At the DFT (r2SCAN) level, InWN2 (space group P-6m2) shows a contrast of the reflectance between polarisations at 633 nm of 33 points.

At the DFT (r2SCAN) level, Mg4B2O3 (space group P-3m1) shows a contrast of the reflectance between polarisations at 633 nm of 12 points, a mean ε2 of the transitions between bands from 800 to 2500 nm of 0.1, a mean absorption of a small sphere in water from 700 to 1350 nm of 8.1 μm² per μm³ and a mean absorption of a small sphere in water from 400 to 700 nm of 18.6 μm² per μm³.

According to r2SCAN+rVV10, InGaHf3N3SeCl (space group P-3) (wavelength: 633, thickness: 10) has a contrast of the reflectance between polarisations at 633 nm of 45 points.

According to DFT (r2SCAN), Ba5Bi6O18 (space group P321) has a contrast of the reflectance between polarisations at 633 nm of 0 points, a mean ε2 of the transitions between bands from 800 to 2500 nm of 0.5, a mean absorption of a small sphere in water from 700 to 1350 nm of 35.5 μm² per μm³ and a mean absorption of a small sphere in water from 400 to 700 nm of 8.6 μm² per μm³.

According to r2SCAN+rVV10, NaSn2As2 (space group R-3m) (wavelength: 633, thickness: 10) has a contrast of the reflectance between polarisations at 633 nm of 11 points.

At the DFT (r2SCAN) level, CaY5P2S4 (space group C2/m) shows a contrast of the reflectance between polarisations at 633 nm of 11 points, a mean ε2 of the transitions between bands from 800 to 2500 nm of 5.8, a mean absorption of a small sphere in water from 700 to 1350 nm of 34.3 μm² per μm³ and a mean absorption of a small sphere in water from 400 to 700 nm of 10.7 μm² per μm³.

According to DFT (r2SCAN), Li4CuZnSi2 (space group P-4m2) has a contrast of the reflectance between polarisations at 633 nm of 0 points, a mean ε2 of the transitions between bands from 800 to 2500 nm of 9.8, a mean absorption of a small sphere in water from 700 to 1350 nm of 22.6 μm² per μm³ and a mean absorption of a small sphere in water from 400 to 700 nm of 4.5 μm² per μm³.

At the DFT (r2SCAN) level, CuMgS2 (space group R3m) shows a contrast of the reflectance between polarisations at 633 nm of 32 points, a mean ε2 of the transitions between bands from 800 to 2500 nm of 8.1, a mean absorption of a small sphere in water from 700 to 1350 nm of 36.1 μm² per μm³ and a mean absorption of a small sphere in water from 400 to 700 nm of 8.5 μm² per μm³.

According to DFT (r2SCAN), Ba2NbO4 (space group I4/mmm) has a contrast of the reflectance between polarisations at 633 nm of 10 points, a mean ε2 of the transitions between bands from 800 to 2500 nm of 3.0, a mean absorption of a small sphere in water from 700 to 1350 nm of 24.8 μm² per μm³ and a mean absorption of a small sphere in water from 400 to 700 nm of 2.8 μm² per μm³.

According to DFT (r2SCAN), MnNb3S6 (space group P6322) has a contrast of the reflectance between polarisations at 633 nm of 12 points, a mean ε2 of the transitions between bands from 800 to 2500 nm of 1.6, a mean absorption of a small sphere in water from 700 to 1350 nm of 1.4 μm² per μm³ and a mean absorption of a small sphere in water from 400 to 700 nm of 8.2 μm² per μm³.

According to DFT (r2SCAN), Sr3YO4 (space group I4/mmm) has a contrast of the reflectance between polarisations at 633 nm of 30 points, a mean ε2 of the transitions between bands from 800 to 2500 nm of 1.0, a mean absorption of a small sphere in water from 700 to 1350 nm of 51.0 μm² per μm³ and a mean absorption of a small sphere in water from 400 to 700 nm of 4.7 μm² per μm³.

At the r2SCAN+rVV10 level, Cu3ZnTe4 (space group I-42m) shows a contrast of the reflectance between polarisations at 633 nm of 2 points.

At the DFT (r2SCAN) level, KWN2 (space group P4/nmm) shows a contrast of the reflectance between polarisations at 633 nm of 3 points.

According to DFT (r2SCAN), Ca11Bi2O11 (space group Pmna) has a contrast of the reflectance between polarisations at 633 nm of 31 points.

According to DFT (r2SCAN), BaLaCu2O6 (space group Fm-3m) has a contrast of the reflectance between polarisations at 633 nm of 0 points, a mean ε2 of the transitions between bands from 800 to 2500 nm of 15.8, a mean absorption of a small sphere in water from 700 to 1350 nm of 9.3 μm² per μm³ and a mean absorption of a small sphere in water from 400 to 700 nm of 64.0 μm² per μm³.

At the DFT (r2SCAN) level, Nd7Cu8O16 (space group I4/mmm) shows a contrast of the reflectance between polarisations at 633 nm of 6 points, a mean ε2 of the transitions between bands from 800 to 2500 nm of 2.8, a mean absorption of a small sphere in water from 700 to 1350 nm of 24.3 μm² per μm³ and a mean absorption of a small sphere in water from 400 to 700 nm of 10.6 μm² per μm³.